Formula  System  Functional  Remark  O K-edge absorption cross section at the 1st of 3 peaks [Mb]  Oxygen K-edge photoabsorption cross section at peak 2 of 3 [Mb]  σ_peak (O K-edge XAS, peak 3 of 3) [Mb]
InGaZnO4 (amorphous, quench rate = 270 K/ps)  O atom (neighbours Zn at 2.06 Å (which has 5 O), In at 2.10 Å (5 O), In at 2.14 Å (6 O), In at 2.30 Å (7 O)), pristine structure from quench run 4, 1 eV line broadening, absolute energy scale set by the measured peak of ZnO  r2SCAN with half a core hole  not checked against measurements; a learned potential made the glass  1.05  0.87  0.94